We ran PBEsol on Tl2SnCl6 in Fm-3m (-1.5% biaxial strain in the (001) plane) and found that its D$_{calc}$ is 5.197 g cm⁻³, its mean NN distance is 2.658 Å, its shortest Cl nearest-neighbour distance is 2.431 Å, its largest Cl–ligand distance in the first coordination shell is 2.448 Å and its strain perpendicular to the (001) plane is 1.542 %.